Simulation summary

With r²SCAN+rVV10 + transition-state theory with a kT/h prefactor, we obtain for a Si dangling bond backed by two O and one Si near the SiO2/Si(111) interface (1.4 Å into the amorphous SiO2 from interface 1, total charge 0, reaction: Si• + H2 → Si-H + H) (remark: one path at one site in one model; the released atom ends up bonded, not free; an end point may not be fully relaxed; more than one step, with one saddle converged; the same calculation in HSE06 missed its lab check) a log10 of the zero-point-corrected forward rate per second (at 125 °C) of 7.1 and a log10 of the zero-point-corrected forward rate per second (at 400 °C) of 9.7.
Calculations on a C dangling bond (three Si back bonds) near the interface of SiO2 with the polar faces of 4H-SiC (0.8 Å into the 4H-SiC from interface 2, the C face, (000-1), of 4H-SiC against SiO2, total charge 0, reaction: C-H + HF → C-F + H2) with r²SCAN+rVV10 + transition-state theory with a kT/h prefactor (remark: one path at one site in one model; not checked against measurements) yield a log10 of the zero-point-corrected forward rate per second (at 125 °C) of -50.7, a log10 of the zero-point-corrected forward rate per second (at 400 °C) of -24.5, a log10 of the zero-point-corrected reverse rate per second (at 125 °C) of -25.8 and a log10 of the zero-point-corrected reverse rate per second (at 400 °C) of -9.8.